crystal, space group, case, functional, result
tetragonal MgCu₂GeTe₄, "I4̄2m, #121", -, hybrid DFT (HSE06), calculated energy gap 0.98 eV
monoclinic Y₂SrTe₄, "P2/m, #10", (011) face, r2SCAN+rVV10, surface energy 0.58 J/m²
rhombohedral Bi₄SnAs₃, "R3m, #160", -, DFT (r2SCAN), calculated energy gap 0.00 eV
trigonal Mo₅Nb₆Hf, "P3m1, #156", -, DFT (r2SCAN), mass per unit volume 9.84 g cm⁻³; cohesive energy E_c 6.16 eV per atom; DOS at E_F 0.985 per eV per atom